| formula | space group | case | method | remark | ionization potential [eV] |
|---|---|---|---|---|---|
| SrGd2BeO5 | Pnma | (021) surface | DFT-r2SCAN | - | 4.8 |
| trirutile Cr2WO6 | - | (110) face | r2SCAN+U | - | 6.8 |
| BaZnSbF | P4/nmm | (102) face | r2SCAN+rVV10 | - | 3.4 |
| CaV2O6 | C2/m | (10-1) surface | DFT-r2SCAN | - | 6.8 |
| SrMn2F6 | Pnma | (201) surface | r2SCAN+U | - | 5.3 |
| B3 CaS | - | (110) face | DFT-r2SCAN | - | 5.2 |
| lithium barium arsenide (LiBaAs) | P-6m2 | (11-22) face | r2SCAN+rVV10 | - | 3.5 |
| sodium copper fluoride (Na3CuF6) | R-3 | (01-12) face | r2SCAN+U+rVV10 | - | 7.6 |
| alpha-NaVO3 | - | (110) face | DFT-r2SCAN | - | 7.2 |
| barium copper telluride (BaCu2Te2) | Pnma | (210) face | r2SCAN+rVV10 | - | 4.1 |
| ZnAlSbS | R3m | (11-20) face | DFT-r2SCAN | - | 5.0 |
| K3SbS4 | I-43m | (110) face | DFT-r2SCAN | - | 4.2 |
| thulium molybdenum oxide (TmMoO4) | P-1 | (010) face | DFT-r2SCAN | 4f levels left out | 3.8 |
| cesium silver niobium selenide (Cs2AgNbSe4) | Fddd | (001) face | r2SCAN+rVV10 | - | 4.6 |
| Cu2HgGeTe2S2 | C2 | (100) surface | r2SCAN+rVV10 | - | 4.9 |
| B1 YN | - | (100) face | DFT-r2SCAN | - | 3.3 |
| LaSbO4 | P21/c | (11-2) face | r2SCAN+rVV10 | - | 6.7 |
| ordered Mg0.2Hg0.4Cd0.4Se | C2 | (10-1) face | r2SCAN+rVV10 | - | 5.8 |
| orthorhombic Y2W3O12 | - | (100) face | DFT-r2SCAN | - | 8.2 |
| potassium scandium sulfide (KScS2) | R-3m | (10-14) face | DFT-r2SCAN | - | 4.9 |
| K8Ag8Bi7RhCl40 | P-1 | (10-1) face | DFT-r2SCAN | - | 6.5 |
| calcium tantalum molybdenum oxide (Ca2TaMoO6) | P21/m | (10-1) face | DFT-r2SCAN | - | 2.2 |
| CdGeN2 | Pna21 | (100) face | DFT-r2SCAN | - | 5.4 |
| strontium gallium oxide (SrGa4O7) | C2/c | (111) face | DFT-r2SCAN | - | 5.9 |